DFT results

With r2SCAN with the gap of HSE06, with independent particles, we obtain for zinc-blende BeSe (F-43m) a film k at 193 nm of 1.55 and an index of refraction of the film at 193 nm of 4.28.
With r2SCAN, with independent particles, we obtain for NiRe$_3$ (P6$_3$/mmc, no. 194) a film k at 193 nm of 2.88, an index of refraction of the film at 193 nm of 1.21 and a thickness for OD 3 at 193 nm of 38 nm.